We ran DFT (PBEsol) on bcc Ta and found that its ρ(300 K) is 12.5 μΩ cm. When it is measured, the resistivity is 12.4 μΩ cm (bulk).
When hexagonal yttrium sulfide (Y2S) (P63mc) is calculated with DFT (PBEsol) (remark: doubtful), the ρ(300 K) is 78.2 μΩ cm.
When hexagonal nickel tin antimonide (Ni2SnSb) (P-6m2) (-1.2% (0001) biaxial strain) is calculated with DFT (PBEsol), the ρ(300 K) is 8.5 μΩ cm.
When rhombohedral intermetallic MgYPdAg (R3m) (using the MgLaPdAg cell parameters) is calculated with DFT (PBEsol), the ρ(300 K) is 17.6 μΩ cm.
We ran DFT (PBEsol) on trigonal hafnium titanium aluminum carbide (Hf3TiAl2C2) (P3m1) and found that its ρ(300 K) is 14.0 μΩ cm.
When tetragonal intermetallic Sc3Pd2Cu (P4/mmm) is calculated with DFT (PBEsol), the ρ(300 K) is 16.5 μΩ cm.
When trigonal intermetallic WTa2Mo6 (P-31m) is calculated with DFT (PBEsol), the ρ(300 K) is 5.2 μΩ cm.
We ran DFT (PBEsol) on cubic barium titanium niobium oxide (Ba2TiNbO6) (Fm-3m) (pressure: 6 GPa) and found that its ρ(300 K) is 12.8 μΩ cm.
When orthorhombic hafnium titanium nitride (Hf2Ti2N3) (Imm2) is calculated with DFT (PBEsol), the ρ(300 K) is 31.6 μΩ cm.
When In5Sn (Cmmm) is calculated with DFT (PBEsol), the ρ(300 K) is 13.7 μΩ cm.
We ran r2SCAN meta-GGA on orthorhombic intermetallic TiNbZn (Imm2) and found that its ρ(300 K) is 31.0 μΩ cm.
We ran DFT (PBEsol) on AgPtPd2 (P4/mmm) (on the lattice of MgPtPd2) and found that its ρ(300 K) is 5.9 μΩ cm.